Simulation summary

crystal & space group & system & functional & computed smallest direct gap [eV] \\
\hline
ordered ZnSe$_{0.2}$Te$_{0.8}$ & I-4m2 & - & vdW-DF2 & 0.807 \\
BeCd$_{2}$O$_{3}$ (1 1 0) surface & Cmc2$_{1}$ & 10.0 Å film & HSE & 1.886 \\
AuTlBr$_{4}$ & C2/m & - & r2SCAN+rVV10 & 1.007 \\
ordered In$_{0.6}$Ga$_{0.4}$P$_{0.6}$Sb$_{0.4}$ (0 1 0) surface & Cm & 8.4 Å film & HSE & 1.794 \\